DFT results

compound	symmetry	system	theory	remark	result
bixbyite yttrium oxide	-	Y-site Ca neighboring O-site N, charge +1, spin 1/2, on the Y site with 6 O at a mean 2.28 Å, about C1 symmetry, nucleus: Y with 5 O at 2.21 to 2.33 Å and 1 N at 2.61 Å, 2.61 Å from the atom with the most spin	DD-PBE0 on HSE06 geometries	the isotropic part lacks core polarization	isotropic ⁸⁹Y hyperfine coupling a -8.82 MHz; axial ⁸⁹Y hyperfine coupling b (A∥ = a + 2b) -2.15 MHz
BPSG oxide with atomic ratios B/Si = 3/14 and P/Si = 2/14 (simulation cell Si28B6P4O75)	-	reaction Si-O + CH3OH → Si-OCH3 + H-O of one molecule with one Si-O bond, transition state for attack on a representative 1.62 Å Si–O bond, attacked Si coordinated by 4 O, leaving O by 2 Si at 143° to that bond	r2SCAN+rVV10	the glass is a bond-switching model	Bader charge of the attacked Si 3.26 e; Bader charge of the leaving O -1.53 e; Bader charge of the molecule's O -1.34 e; Bader charge of the transferred H 0.65 e
bare Rh(111)	-	gain peak (mostly the scissor of NH2 bonded to two Rh) in the infrared difference spectrum (after less before, reacting groups only, field normal to the surface, 20 cm-1 line width) of the step N2H4 → NH2* + NH2* (N2H4 dissociates at its N-N bond), 1.0 nm² cell	r2SCAN+rVV10	such values missed their lab check in r2SCAN+rVV10; the product may have lower forms	harmonic wavenumber 1522 cm-1
parallel GaS homobilayer undergoing a sliding-induced stacking transition from AbbA BccB to AbbA CaaC	-	under a normal load of 8 GPa, stacking sequence read from the bottom, uppercase = anion	r2SCAN+rVV10	not checked against measurements	2D elastic constant C12 of one layer 22.9 N/m
carbon (C)	Fd-3m	Ba substitutional, N_defect = 1e20 cm^-3, charge state -2, free-carrier scattering omitted	r2SCAN + T-matrix and Boltzmann transport	this method missed its lab check on dopants that give free carriers	lattice thermal conductivity at 300 K (with only the defect's mass change) 513 W/(m K); lattice thermal conductivity at 300 K (with only the defect's force-constant change) 562 W/(m K)
reaction NiCp2* → Ni(cyclo[CCHCHCHCH])(Cp)* + H* on Al-terminated Ni2Al3(10-11)	-	-	r2SCAN+rVV10//rev-vdW-DF2	the same calculation in rev-vdW-DF2 missed its lab check	activation barrier from the adsorbed reactant 1.42 eV; energy of the transition state relative to the gas-phase reactant -0.18 eV
beta-gallium oxide	-	O-site P, O sublattice position coordinated by 3 Ga atoms, mean separation 1.87 Å, total spin magnetization 1 μB (charge state +2), 0 μB (charge state +1), metastable state of the +2 defect	DD-r2SCAN	one charge is never the lowest (negative U); the host also self-traps holes; such barriers missed their lab check, and real ones can be far lower	Marcus capture barrier (hole capture at charge +1) 0.06 eV
Ta(CH3)3Cl2 adsorbed on Al-terminated Al3Ta(110) precovered with 17.2 H per nm²	-	simulation cell of 1.4 nm² in the surface plane	optB88-vdW//rev-vdW-DF2	the same calculation in rev-vdW-DF2 missed its lab check on clean surfaces; the surface itself rearranges; the layer rearranges into a higher form than its reference, and a lower one may exist; the search may have missed a lower arrangement of the layer; may include a further rebuilding of the surface	adsorption energy (negative if bound) -0.77 eV; change in adsorption energy from the clean surface (positive if weaker) -0.11 eV
amorphous SiO2 bearing 4.1 OH groups per square nanometer	-	Cl atom (in a molecule with no bond to the surface; bonded to Si; one of 2 alike) of intact adsorbed SiMe2Cl2, at a coverage of 0.69/nm²	HSE06 ΔSCF on r2SCAN+rVV10 geometries	not checked against measurements; one small patch, and a learned potential made the glass; the surface is metastable, as it has a lower form	core-level Cl 2p3/2 binding-energy shift (relative to Cl bonded to Si in gaseous SiMe2Cl2) -0.36 eV
cluster of 2 manganese atoms on an octahedrally coordinated (1T) PtSe2 monolayer	-	lowest-energy 3D or upright configuration	r2SCAN+rVV10	the heaped form may be barely stable, or a saddle; its magnetic state differs between methods	shortest Mn-Mn distance within the cluster 2.79 Å; shortest distance to a surface Se atom 2.48 Å; net Bader charge on the cluster 0.98 e; net Hirshfeld spin moment on the cluster 9.7 μB; adhesion energy against the free cluster frozen in this shape (positive if bound) 2.06 eV
HZO (HfZrO4)	Pc	Hf-site Rh, polar orthorhombic phase, Hf and Zr in alternate (001) planes, charge 0, spin 1/2, about C1 symmetry, nucleus: Zr with 7 O at 2.08 to 2.30 Å, 3.65 Å from the atom with the most spin	DD-PBE0 on HSE06 geometries	hardly checked against measurements for such a metal; the isotropic part lacks core polarization	axial ⁹¹Zr hyperfine coupling b (A∥ = a + 2b) -1.60 MHz
monoclinic HfO2(-111) with hydroxyl coverages of 2.3 OH/nm² (terminal) and 2.3 OH/nm² (bridging)	-	reaction O-H* + (O)2Hf(NEtMe)2* → (O)3Hf(NEtMe)* + HNEtMe (later ligand exchange; following O-H* + Hf(NEtMe)4 → O-Hf(NEtMe)3* + HNEtMe and then O-H* + O-Hf(NEtMe)3* → (O)2Hf(NEtMe)2* + HNEtMe; the grafted Hf is bonded to three O of the surface), 1.31 nm² slab cell	RPBE//r2SCAN+rVV10	r2SCAN+rVV10 missed its lab check on barriers; a lower path may exist; the path ends above the lowest product, and the step's own rise may be far lower	overall barrier (largest rise from any state to a later one, desorption included) 1.28 eV
amorphous Al2O3 bearing 7.2 OH groups per square nanometer	-	C atom (bonded to 3 H and C; 5.3 Å above the adsorbate-free surface's top heavy atom; one of 3 alike) of intact adsorbed Zr(NEtMe)4, at a coverage of 0.45/nm²	r2SCAN ΔSCF on r2SCAN+rVV10 geometries	its lab check passed, but had no case like this; one small patch, and a learned potential made the glass; the surface is metastable, as it has a lower form; at best metastable, as a reacted form is lower; a bond of the surface opens	core-level C 1s binding energy (from the vacuum level of the adsorbate-free surface, calibrated to one measured line) 290.19 eV
gas-phase complex formed between MoI4 and HN(CH3)2 before protolysis releases HI and leaves Mo(N(CH3)2)I3	-	triplet multiplicity	ωB97X-D3(BJ)	-	entropy at 298 K and 1 bar relative to the separated reactants -167.2 J/(mol K); total Hirshfeld charge on the first reactant's atoms -0.16 e; net spin population on the first reactant's atoms 1.96
alpha-gallium nitride	-	Ga-site Cd neighboring Ga-site Fe, charge -1, spin 5/2, about Cs symmetry, nucleus: Ga with 4 N at 1.90 to 1.96 Å, 3.2 Å from the atom with the most spin, mean of 2 alike	PBEsol on HSE06 geometries	-	quadrupole coupling eQVzz/h of ⁶⁹Ga -9.51 MHz; net spin on the atom (in its Voronoi cell) 0.020 electrons
hafnium diboride (HfB2)	P6/mmm	Fe dissolved, rich limits from the elemental reference phases or the onset of spontaneous vacancy formation, neglecting secondary compound phases	optB86b-vdW on r2SCAN geometries	not checked against measurements; may not be converged with the cell's size; a moment differs between the k-meshes; this route is in doubt	equilibrium activation energy of diffusion as an interstitial, from its most stable site (Hf-rich) 6.48 eV; equilibrium activation energy of diffusion as an interstitial, from its most stable site (B-rich) 8.07 eV